Formula, Case, Theory, Remark, ¹⁷O C_Q [MHz]
amorphous InGaZnO4 of low density (5.53 g/cm³), "O atom (bonded to 3 In and 1 Zn at 2.03 to 2.21 Å), defect-free, quenched sample 2", HSE06 on r²SCAN geometries, such values missed their lab check; a learned potential made the glass, 2.75